Computed values

compound	space group	case	functional	remark	result
cubic CrFeSi₂	No. 225	-	PBEsol	-	a-axis length 5.587 angstrom; theoretical density 6.247 g/cm³; average nearest-neighbour interatomic distance 2.419 angstrom; average distance between Si and its 8 nearest neighbours 2.419 angstrom
orthorhombic Pd₂AlSn	No. 26	superlattice with a 1 + 1 repeat	r2SCAN	-	average DOS within approximately ±0.4 eV of the Fermi level 0.257 states/eV per atom
BaSrCd2Bi2H2	P4mm	1 + 1 superlattice	rev-vdW-DF2	-	median of the energy distribution of optical transitions 2.558 eV
trigonal Y₃AsTe₂	No. 164	-	LDA	doubtful: it includes the strain energy of another functional's geometry	E_f -1.55 eV atom⁻¹
Ga4TeSeS2	P3m1	3 + 3 superlattice	PET-OMat-S+D3(BJ) (machine-learned potential)	-	E_f -0.53 eV atom⁻¹
monoclinic Hf₂CuPd	No. 11	superlattice with a 4 + 4 repeat	PBEsol	-	E_f -0.41 eV atom⁻¹
Sr2OTe	P4/nmm	-	PBEsol	-	hole effective mass mh* harmonically averaged over directions 0.604 mₑ
tetragonal TaNbAu₈Ag₂	No. 123	superlattice with a 1 + 1 repeat	r2SCAN	-	calculated band gap 0.00 eV
Cs2NiRhS4	P2/c	2 + 2 superlattice	r2SCAN	-	theoretical density 5.183 g/cm³; average nearest-neighbour interatomic distance 2.625 angstrom; a-axis length 7.743 angstrom; b-axis lattice constant 7.446 angstrom; c-axis lattice parameter 6.399 angstrom; β angle of the conventional unit cell 105.2 degrees
trigonal CaZnBiH	No. 156	-	r2SCAN	-	CBM effective mass 0.22 mₑ
tetragonal Al₂Te₃	No. 109	-	vdW-DF2	-	CBM effective mass 0.39 mₑ
Cr2TiTe4	C2/m	-	r2SCAN	-	average DOS within approximately ±0.4 eV of the Fermi level 0.299 states/eV per atom; spin polarization near the Fermi level 91.85 %; highest spin moment of any atom 3.571 Bohr magnetons
rhombohedral Sc₄AuCuAgCd	No. 160	superlattice with a 1 + 1 repeat	optB88-vdW	-	calculated band gap 0.00 eV
HfZrCSe	P-6m2	-	HSE06	-	mean atomic volume 16.0 Å³ per atom
trigonal SnPbTe₂	No. 164	superlattice with a 3 + 3 repeat	PBEsol	-	mean atomic volume 32.8 Å³ per atom
monoclinic HfMoTa₂O₈	No. 10	superlattice with a 1 + 1 repeat	r2SCAN+rVV10	doubtful: it includes the strain energy of another functional's geometry	E_f -2.75 eV atom⁻¹
orthorhombic Ag₂SiSTe₂	No. 36	-	evGW@r2SCAN	-	calculated band gap 1.60 eV
Zr8FeNiCo2	P4212	2 + 2 superlattice	r2SCAN	-	E_f -0.16 eV atom⁻¹
tetragonal CrFeSiGe	No. 123	superlattice with a 2 + 2 repeat	PBEsol	-	theoretical density 7.424 g/cm³; average nearest-neighbour interatomic distance 2.427 angstrom; a-axis length 4.013 angstrom; c-axis lattice parameter 11.59 angstrom; average distance between Si and its 8 nearest neighbours 2.426 angstrom; average distance between Ge and its 8 nearest neighbours 2.526 angstrom
Sc2Se3	-	sheet, two layers, parallel, Se over Sc	rev-vdW-DF2	-	electron affinity χ 5.16 eV
tetragonal Cr₂Mn₃Al	No. 123	-	r2SCAN	-	a-axis length 2.807 angstrom; c-axis lattice parameter 8.524 angstrom; theoretical density 7.316 g/cm³; average nearest-neighbour interatomic distance 2.395 angstrom; average distance between Al and its 14 nearest neighbours 2.652 angstrom
tetragonal PbZnSbF	No. 129	-	PET-MAD-S 1.6 (machine-learned potential)	-	mean atomic volume 21.7 Å³ per atom
triclinic Ag₂AlFeCl₆I₂	No. 1	superlattice with a 1 + 1 repeat	PBEsol	-	CBM effective mass 3.54 mₑ
cubic Ba₂CuAs	No. 225	-	r2SCAN	-	E_f -0.71 eV atom⁻¹